DFT results

According to HSE06, a film with its surfaces parallel to the (001) planes of BaMg₂Au (about 13 Å thick (on the ordered crystal's own axes)) has a work function of 3.14 eV.
According to HSEsol, a neutral vacancy on the Se sublattice (V_Se) (site 6 of 6) in a sheet of ScBiSb₂Se₆ (20-atom cell) (remark: doubtful) has an IP of 5.29 eV.
According to PBEsol, Ti3MoCo2 in P4/mmm has a frequency of the lowest Γ-point optical mode (negative values denote imaginary frequencies) of 99.08 cm-1.
According to r2SCAN+D4, a sheet of In3GaSe3S in Pm (1 layer) has a directional harmonic mean hole mass ⟨1/m_h*⟩⁻¹ of 3.687 m_e.
At the HSE03 level, Ag substituting for Ge in Fe3Ge in Pm-3m (12.5% Ag) shows a DOS near E_F (about ±0.4 eV) of 0.494 states/eV per atom, a near-E_F spin polarization of -49.16 %, a net spin magnetisation per cell of 69.23 Bohr magnetons and a highest spin magnetic moment among all atomic sites of 3.084 Bohr magnetons.
According to r2SCAN, the orthorhombic ScAgSe₂(010) surface in P2₁2₁2₁ (9.8 Å film) has a γ_surf of 0.53 J/m^2.
At the r2SCAN level, a Ba-on-Ti substitution (Ba_Ti) in cubic Ti₃Sn in Pm-3m (1 in 24) shows a DOS near E_F (about ±0.4 eV) of 1.298 states/eV per atom.
According to MACE-MPA-0 (machine-learned potential), tetragonal MnPt₇Ge₂ in I4/mmm has a ΔH_f of -0.38 eV/atom.